DFT results

| Formula | Symmetry | Theory | Compression modulus [GPa] |
|---|---|---|---|
| tetragonal NaSc5Ir4Au2 | P4/mmm | PBEsol | 111 |